DFT results

When MnZn15Ge16SbAs24P7 (P1) is calculated with r²SCAN, the bulk modulus B0 is 71 GPa.